First-principles data

* HfSbTe in Immm: r2SCAN energy needed to release solid antimony 0.15 eV per Sb atom